Simulation summary

r2SCAN run on orthorhombic CaY2AgAu2In3 [Amm2] finished: bulk modulus = 77 GPa